compound & case & functional & remark & result \\
\hline
amorphous gallium zinc oxide with an atomic Ga:Zn ratio of 1:5 & Ga atom (neighbours O at 1.81, 1.84, 1.87 and 1.89 Å; nearest metal Zn at 2.84 Å; 4.74 Å from the defect) at an O vacancy (charge +1; the missing O was bonded to 1 Ga and 2 Zn; nearest metals Zn at 1.5 Å, Zn at 1.8 Å, Ga at 2.9 Å, Zn at 3.0 Å and Zn at 3.5 Å) & HSE06 on r2SCAN geometries & a learned potential made the glass; it may ionize in a larger cell; this form is never the stable one in HSE06 & integrated s spin density within the atom's PAW sphere 0.004 electrons; p contribution to the atom's net spin in its projector augmented-wave (PAW) sphere 0.003 electrons; d-projected spin population within the atomic PAW sphere 0.000 electrons \\
Mg/Zr co-substituted wurtzite AlN with cation-site fractions of 25% Mg and 25% Zr & no applied stress, one SQS realization with cell contents Al$_{24}$Mg$_{12}$Zr$_{12}$N$_{48}$, uniformly poled (one domain) & HSE & not checked against measurements & e33 piezoelectric coefficient 3.27 C/m²; e31 piezoelectric coefficient -0.71 C/m²; e15 piezoelectric coefficient -0.24 C/m²; effective thin-film piezoelectric coefficient e$_{31}$,f -3.29 C/m² \\
antipolar Pbca phase of Hf$_{0.5}$Zr$_{0.5}$O$_2$ with 3.12% of the cations replaced by La, another 3.12% by Ga and 1.56% of the O atoms removed for charge compensation & zero stress, one Hf$_{15}$Zr$_{15}$LaGaO$_{63}$ special quasirandom structure (SQS) & HSE06 on r2SCAN+rVV10 geometries & not checked against measurements & energy above the polar orthorhombic phase (Pca2_1) -12.5 meV per formula unit \\
gas-phase reaction RhI3 → RhI2 + I & - & r2SCAN-D4//PBE0-D3(BJ) & not checked against measurements; a ground state's spin is unsure & molar enthalpy of reaction at 298 K 176.5 kJ/mol \\